{"formula": "rearranged bare monoclinic ZrO2(001) after adsorption of 5.6 HCl/nm²", "case": "removal of one surface atom as ZrCl4(g), surface area of 1.07 nm² per cell", "xc": "rev-vdW-DF2//r2SCAN+rVV10", "remark": "not checked against measurements; a rebuilt layer, which a real surface needn't reach; an upper bound", "removal energy at the easiest site found, with any ligands taken from the surface [eV]": 3.77}
{"formula": "ordered inverse spinel Zn2SnO4", "sg": "P4122, tetragonal", "case": "Zn-site K, Wyckoff position 4c, coordinated by 4 O at an average distance of 1.99 Å", "xc": "r2SCAN with HSE06 band edges", "remark": "a further charge may be stable; this method missed its lab check", "most positive stable charge [e]": 0.00, "lowest stable charge state q [e]": -1}
{"formula": "an N vacancy near the interface of Si3N4 on the polar faces of GaN", "case": "3.7 Å into the amorphous Si3N4 from interface 2, the N face, (000-1), of GaN against Si3N4, at a site bonded to 3 Si, Fermi level at the VBM of GaN, against N2 molecules", "xc": "HSE06", "remark": "one site in one model; includes a wider rearrangement of the stack; not converged with the cell's size; not checked against measurements", "formation energy, charge state +3 [eV]": -1.99, "formation energy, charge state +2 [eV]": -0.90, "formation energy, charge state -1 [eV]": 3.22}
{"formula": "Si vacancy containing added H near the interface of Si3N4 with the (001) face of Si", "case": "3.8 Å on the silicon side of interface no. 1", "xc": "r²SCAN", "remark": "one site in one model; includes a wider rearrangement of the stack; the passivant doesn't stay bonded at the defect; its rebonding leaves an atom further out short of a bond; not checked against measurements", "binding energy Eb referenced to an isolated H atom, positive for a bound state, with the defect charge unchanged at +2 [eV]": 2.77}